Simulation summary

| Formula | Symmetry | System | Functional | Remark | Result |
|---|---|---|---|---|---|
| monoclinic HfO2(001) on amorphous SiO2 | - | O atom (bonded to 3 Si at 1.73 to 1.89 Å; 5.3 Å from the defect's centre; 2.9 Å into the amorphous SiO2 from the interface) at an O vacancy (charge +2; 3.4 Å into the amorphous SiO2 from the interface) in a stack | PBEsol ΔSCF on HSE06 geometries | atoms' shifts narrowly missed their lab check; one small model of the interface; atoms move off their sites | ΔBE (O 1s, same atom, with defect minus without) 2.73 eV; initial-state contribution to the O 1s core-level shift relative to the same atom without the defect 3.17 eV; O 1s ΔBE, final-state part (with defect minus without, same atom) -0.44 eV |
| Ni3Si | Pm-3m, no. 221 | random distribution of silicon vacancies, starting from ferromagnetic order, with defects on 23% of silicon positions, or 5.8 out of 100 sites in the crystal | r2SCAN on PBEsol geometries | this functional tends to overestimate metals' moments | average local moment magnitude 0.24 Bohr magnetons; maximum absolute atomic magnetic moment 0.80 Bohr magnetons |
| single Co adatom on Cu(100) with 0.25 ML Ga substituted into the top layer | - | - | r2SCAN+rVV10 | the added element's arrangement is assumed | adatom–surface-atom exchange energy -0.318 eV |
| zinc-blende-structure ZnS(110), clean | - | etch step *Zn + *SH + HCl(g) → *Zn-Cl + H2S(g) (HCl turning SH into H2S; once the site has reacted with 1 HCl), surface unit cell of 1.22 nm² | r2SCAN+rVV10 | - | r(Zn-Cl) at the TS, bond formed 2.30 Å; r(S-H) at the TS, bond formed 1.52 Å; r(Cl-H) at the TS, bond broken 1.71 Å; length of the shortest of 3 scissile S-Zn bonds in the transition-state geometry 2.44 Å; length of the longest of 3 scissile S-Zn bonds in the transition-state geometry 3.60 Å; ω_imag at the TS, lower bound on its absolute value 57 cm^-1 |
| gas-phase dissociative ionization e⁻ + ScCp2Br → ScCpBr⁺ + Cp + 2 e⁻ | - | - | r2SCAN-D4//ωB97X-D3(BJ) | not checked against measurements | thermochemical threshold E_th(0 K) 10.08 eV |
| aqueous H2O2 + HF oxidation of the Si–H bond of Si(OH)3-H | - | microsolvated by 3 additional waters, 1 M etchant with its components preassociated, oxidation via a stepwise route | LC-ωPBE-D3(BJ)/SMD//B3LYP-D4 | this method missed its lab check | Gibbs free energy of activation ΔG‡ at 25 °C for the greatest climb from the reactants or any previously reached minimum 133.8 kJ/mol; log10 of the Eyring rate constant per bond (s⁻¹) at 25 °C and 1 M preassociated etchant -10.7 |
| α-quartz SiO2 | P3221, no. 154 | Cu–Mg defect pair (Cu_i–Mg_Si), charge +2, spin 3/2, about C1 symmetry, nucleus: O with 1 Si at 1.68 Å and 1 Mg at 1.93 Å, 3.18 Å from the atom with the most spin | HSE06 | - | ¹⁷O HFC principal value A_ii (lowest in magnitude) 28.1 MHz; ¹⁷O A-tensor eigenvalue of intermediate magnitude 28.3 MHz; ¹⁷O HFC principal value A_ii (greatest in magnitude) -100 MHz; core-polarization contribution to the ¹⁷O isotropic hyperfine coupling constant 35.6 MHz |
| HfO2 | Pca21, no. 29 | O–Ti defect pair (O_i–Ti_Hf), charge +1, spin 1/2, about C1 symmetry, nucleus: O with 1 O at 1.31 Å, 1 Ti at 2.16 Å and 1 Hf at 2.22 Å, part of the defect and with the most spin | HSE06 | this charge is never the stable one; the electron may be partly the host's own; the sign means little, as η is near 1 | nuclear quadrupole coupling constant of ¹⁷O -12.6 MHz; asymmetry parameter η 0.95 |
| Hf0.5Zr0.5O2:(Y,V) in the polar Pca2₁ phase, on 9.38% and 9.38% of cation sites respectively | - | σ = 0, Hf13Zr13Y3V3O64 SQS (one configuration), monodomain, direction 1 = longest axis, direction 3 = +P defined from the fluorite structure | PBEsol | not checked against measurements; the polar phase is strongly distorted; functionals disagree widely | piezoelectric coefficient e33 -2.02 C m⁻² |
| reaction Al(C2H5)2(acac)* → Al(C2H5)(acac)* + C2H5* on Al/Cu-terminated η2-CuAl(001) (axes b < c < a) | - | acac: acetylacetonate | r2SCAN+rVV10//rev-vdW-DF2 | the same calculation in rev-vdW-DF2 missed its lab check; the saddle has no imaginary mode on a rigid slab | E_a from the adsorbed reactant 0.42 eV; E_a,app (from the gas-phase reactant) -2.02 eV |
| gaseous WCl5(C2H4) | - | name: pentachloro(ethylene)tungsten | G0W0@ωB97X-D3(BJ)//ωB97X-D3(BJ) | not checked against measurements | ionisation energy of occupied level 1, counted from the highest, degenerate levels grouped 8.6 eV; ionisation energy of occupied level 2, counted from the highest, degenerate levels grouped 10.8 eV; ionisation energy of occupied level 3, counted from the highest, degenerate levels grouped 11.1 eV; ionisation energy of occupied level 4, counted from the highest, degenerate levels grouped 11.3 eV; ionisation energy of occupied level 5, counted from the highest, degenerate levels grouped 11.6 eV; ionisation energy of occupied level 6, counted from the highest, degenerate levels grouped 12.9 eV |
| monoclinic ZrO2 | P21/c | Ta on Zr's site next to a vacancy of O, charge +1, on the O site with 4 Zr at 2.15 to 2.27 Å | r2SCAN | such values missed their lab check | initial-state O 1s BE shift vs. pristine bulk (one atom at 1.9 Å from the defect center, lower-valued of 2 distinct environments there) 0.71 eV; initial-state chemical shift of the oxygen 1s binding energy, referenced to the perfect lattice, for the atom with the higher value of 2 distinct kinds lying 1.9 Å from the centre of the defect 0.77 eV; O 1s XPS binding energy shift from the pristine host (initial-state approximation, one atom 2.0 Å away from the defect center) 0.59 eV; initial-state O 1s BE shift vs. pristine bulk (one atom at 2.9 Å from the defect center, lower-valued of 2 distinct environments there) 0.22 eV; initial-state chemical shift of the oxygen 1s binding energy, referenced to the perfect lattice, for the atom with the higher value of 2 distinct kinds lying 2.9 Å from the centre of the defect 0.42 eV; O 1s XPS binding energy shift from the pristine host (initial-state approximation, one atom 3.0 Å away from the defect center) 0.36 eV |
| gas-phase protolysis TaH2Cp2Cl + HCl → TaHCp2Cl2 + H2 | - | - | transition-state theory with Eckart tunneling on PBE0-D3(BJ)//ωB97X-D3(BJ) | the same calculation in ωB97M-V missed its lab check on rates | log₁₀[k_∞(100 °C)/(cm³ molec⁻¹ s⁻¹)] -21.7; log₁₀[k_∞(200 °C)/(cm³ molec⁻¹ s⁻¹)] -20.0; log₁₀[k_∞(300 °C)/(cm³ molec⁻¹ s⁻¹)] -18.8; log₁₀[k_∞(400 °C)/(cm³ molec⁻¹ s⁻¹)] -17.9 |
| Al3Sc | Pm-3m, no. 221 | L1_2 ordered cubic structure, compression along [100] under uniaxial stress (other components relaxed) | RPBE | - | compressive true stress σ_true at 10.8% compressive strain 16.3 GPa; compressive true stress σ_true at 11.4% compressive strain 16.5 GPa; compressive true stress σ_true at 11.7% compressive strain 16.3 GPa; compressive true stress σ_true at 12% compressive strain 15.5 GPa; compressive true stress σ_true at 14% compressive strain 10.4 GPa |
| gaseous SbCl2(OSiMe3) | - | name: dichloro(trimethylsiloxo)antimony | binary-encounter-Bethe (BEB) theory on Hartree-Fock orbitals with an ωB97M-V threshold | not checked against measurements | Maxwell-averaged electron ionisation rate coefficient ⟨σv⟩ at T_e = 2 eV 4.3e-16 m³/s; Maxwell-averaged electron ionisation rate coefficient ⟨σv⟩ at T_e = 3 eV 3.9e-15 m³/s; Maxwell-averaged electron ionisation rate coefficient ⟨σv⟩ at T_e = 5 eV 2.8e-14 m³/s; Maxwell-averaged electron ionisation rate coefficient ⟨σv⟩ at T_e = 10 eV 1.6e-13 m³/s |
| the aqueous half-reaction [Cu(C2H3O3)(H2O)4]⁺ + e⁻ ⇌ [Cu(C2H3O3)(H2O)] + 3 H2O | - | ligand, in any protonation state: glycolate | PBE0-D3(BJ)/SMD//B3LYP-D4 with no outer waters and a literature proton hydration energy | the same calculation in ωB97M-V/SMD missed its lab check; the method's mean absolute error on like measurements is 0.38 V | standard-state reduction potential referenced to SHE 0.38 V |